| Crystal | Symmetry | Functional | Calculated bandgap [eV] |
|---|---|---|---|
| KAlSiS<sub>4</sub> | No. 82 | HSE06 | 5.02 |
| Rb<sub>2</sub>CuAuI<sub>6</sub> | No. 12 | HSEsol | 1.55 |